r2SCAN meta-GGA gives tetragonal Au₂La₄N (space group I4/mmm, No. 139) (remark: metallic, and in good metals electrons carry most of the heat) a bulk over shear modulus of 3.21, a longitudinal sound speed of 3.47 km/s, a transverse sound speed of 1.63 km/s, a mean sound speed of 1.83 km/s, a Debye temperature of 181 K and a minimum lattice thermal conductivity of 0.41 W/(m K).